Computed values

Task: estimate the r²SCAN result for LaMg₅Pd₂ (No. 71).
Answer: bulk elastic modulus 57 GPa

Task: estimate the r²SCAN result for a neutral vacancy on the O sublattice in Ti₄SnO₁₀ (No. 113).
Answer: vacancy-induced Δμ_tot 0.00 Bohr magnetons

Task: estimate the RPBE result for a TiFeCoAl(110) slab (No. 216).
Answer: NH adsorption energy (RPBE) -1.04 eV, NH₂ adsorption energy (RPBE) -0.68 eV and RPBE adsorption energy difference (NH minus NH₂) -0.35 eV

Task: estimate the DD-RSH-CAM with spin-orbit coupling result for tristrontium tungstate (Sr₃WO₆) (No. 14).
Answer: calculated smallest vertical gap relative to the band gap Eg, both from DD-RSH-CAM 0.21 eV